DFT results

rhombohedral Mg<sub>2</sub>SSe [R-3m, #166]
functional: SevenNet-0 (machine-learned potential)
bulk modulus: 69 GPa

hexagonal W-Ru-Co compound WRuCo<sub>6</sub> [P-6m2, #187]
functional: MACE-MPA-0 (machine-learned potential)
bulk modulus: 242 GPa

trigonal YIn<sub>2</sub>N<sub>3</sub> (yttrium indium nitride) [P-3m1, #164], on the lattice of YSc2N3
functional: PBE
bulk modulus: 221 GPa

cubic NaAg<sub>3</sub>I<sub>4</sub> (sodium silver iodide) [P-43m, #215]
functional: PET-MAD-S 1.6 (machine-learned potential)
bulk modulus: 22 GPa

face-centered cubic palladium
functional: MACE-MPA-0 (machine-learned potential)
bulk modulus: 141 GPa
measured: bulk modulus 180.8 GPa (298 K, isothermal)

cubic NiSrBaSbO<sub>6</sub> [F-43m, #216]
functional: MACE-MPA-0 (machine-learned potential)
bulk modulus: 113 GPa

monoclinic CaMgTe<sub>4</sub> (calcium magnesium telluride) [P2<sub>1</sub>/c, #14]
functional: PBE
bulk modulus: 33 GPa

HgSe2 [Pa-3]
functional: PET-MAD-S 1.6 (machine-learned potential)
bulk modulus: 47 GPa